Compound	Symmetry	Functional	Result
CsCuF6	R-3m	r2SCAN	m_h (∥ ab) 5.3 m_e; m_h* along c 12 m_e
CsLi2(OH)3	No. 11	r2SCAN	hole mass 8° off [10−1] 4.7 m_e; hole mass 8° off [101] 5.9 m_e; hole eff. mass (b direction) 15 m_e
MgPSe2S	C2/m	r2SCAN+rVV10	hole eff. mass (b direction) 0.63 m_e; hole effective mass at 4° from the a* axis 0.83 m_e; m_h at 4° to [001] 3.4 m_e
Zn3Co2Al4O12	No. 12	r2SCAN+U	hole effective mass at 8° from the a* axis 5.9 m_e; m_h at 8° to [001] 15 m_e; hole eff. mass (b direction) 27 m_e
BiVSbO6	No. 15	r2SCAN+U	hole eff. mass (b direction) 1.3 m_e; hole mass 16° off [10−1] 1.4 m_e; hole mass 20° off [101] 2.6 m_e
RuSiP3O11	No. 167	r2SCAN	m_h (∥ ab) 7.6 m_e
FrGa(SeO4)2	No. 12	r2SCAN	hole eff. mass (b direction) 1.6 m_e; m*_h,a 9.3 m_e
K3InBr4	No. 139	r2SCAN+rVV10	m_h (∥ ab) 0.29 m_e; m_h* along c 36 m_e
C24H30Dy2O18P6	No. 2	r2SCAN+rVV10	hole effective mass at 3° from the b axis 2.1 m_e; hole mass 4° off [10−1] 26 m_e; hole mass 22° off [1−11] 34 m_e
Na3Ag3HgCl8	No. 166	r2SCAN	m_h (∥ ab) 5.3 m_e; m_h* along c 2.6 m_e
NaAlVCl6	No. 163	r2SCAN+U	m_h (∥ ab) 19 m_e; m_h* along c 40 m_e
FeNb3(PO4)6	No. 146	r2SCAN+U	m_h (∥ ab) 15 m_e; m_h* along c 5.5 m_e
MgMnInO4	No. 91	r2SCAN+U	m_h (∥ ab) 38 m_e; m_h* along c 5.0 m_e
BiAsSe3	P21/m	r2SCAN+rVV10	hole effective mass at 6 degrees from the direction perpendicular to the ab plane 0.27 m_e; hole eff. mass (b direction) 0.32 m_e; hole effective mass at 6° from the a axis 0.66 m_e
RaGd2F8	C2/m	r2SCAN	hole effective mass at 19° from the a axis 2.5 m_e; hole eff. mass (b direction) 5.3 m_e; hole effective mass at 19 degrees from the direction perpendicular to the ab plane 12 m_e
CsY(CO3)2	C2/c	r2SCAN	hole mass 15° off [101] 1.8 m_e; hole eff. mass (b direction) 4.1 m_e; hole mass 2° off [10−1] 17 m_e
CuMg2V2O8	P21/c	r2SCAN	hole mass 12° off [10−1] 2.6 m_e; hole mass 8° off [101] 5.8 m_e; hole eff. mass (b direction) 37 m_e
VP4O12	No. 15	r2SCAN+U	m_h* along c 8.5 m_e; hole eff. mass (b direction) 22 m_e
C3H7NO2	P212121	r2SCAN+rVV10	m_h* along c 12 m_e; hole eff. mass (b direction) 22 m_e
MgCrF4	C2/c	r2SCAN+U	m_h at 19° to [001] 24 m_e; hole eff. mass (b direction) 26 m_e; hole effective mass at 19° from the a* axis 49 m_e
K2MnSi4O10	No. 2	r2SCAN+U	hole mass 10° off [111] 17 m_e; hole effective mass at 19° from the a axis 29 m_e
Na2CeMnSe4	P2/m	r2SCAN	hole eff. mass (b direction) 0.71 m_e; m_h* along [101] 1.1 m_e
Cs3PrEr2Te6	No. 12	r2SCAN+rVV10	m*_h,a 0.38 m_e; hole eff. mass (b direction) 0.39 m_e; effective mass of holes along c* 2.7 m_e
ZnSnGe2O6	No. 15	r2SCAN	m_h at 21° to [001] 2.0 m_e; hole eff. mass (b direction) 2.6 m_e; hole mass 11° off [101] 9.6 m_e